Within scalar-relativistic r2SCAN, a two-atom system of uncharged Cl and Sc in free space (lowest electronic state found, the interaction energy over the bare nuclei's repulsion) (remark: not checked against measurements) is found to have a screening function (0.45 Å apart) of 0.0941, a screening function (0.5 Å apart) of 0.0786, a screening function (0.6 Å apart) of 0.0570, a screening function (0.7 Å apart) of 0.0428, a screening function (0.8 Å apart) of 0.0308 and a screening function (0.9 Å apart) of 0.0215.
Within scalar-relativistic MP2, a two-atom system of uncharged Ni and Tc in free space (lowest electronic state found, head-on collision, by centre-of-mass energy) (remark: not checked against measurements; less sure, as one determinant describes the pair poorly; far from CCSD(T), as second order isn't enough) is found to have a distance of closest approach (at 1 eV) of 1.619 Å, a distance of closest approach (at 3 eV) of 1.548 Å, a distance of closest approach (at 10 eV) of 1.404 Å and a distance of closest approach (at 30 eV) of 1.237 Å.